| formula | case | method | remark | result |
|---|---|---|---|---|
| Si(CH3)(OH)2–OSi(OH)3 + H3PO4·H3O⁺ (aqueous Si–O cleavage, low-k OSG cluster model) | associative mechanism, 3 additional explicit waters, preformed etchant complex at 1 mol/L | LC-ωPBE-D3(BJ)/SMD//B3LYP-D4 | this method missed its lab check | relative free energy of the product complex (PC) at 25 °C, with the sum of the isolated reactants set to zero 30.7 kJ/mol |
| InGaZnO4 (amorphous, surface OH: 6.9 nm⁻²) | band of the antisymmetric Zn-O stretch of O bonded to two Zn and Zr (one mode per cell) at the reacting site before the step O-ZrCl3* + H2O → O-ZrCl2(OH)* + HCl (earlier: ZrCl4 binds at O-H and loses Cl as HCl), lateral cell size 1.2 nm² | r2SCAN+rVV10 | one small patch, and a learned potential made the glass; other bonds also changed, which the equation doesn't show | average length of the stretching bonds 1.990 angstrom; bond-projected interatomic force constant in Cartesian coordinates 4.8 eV/Å² |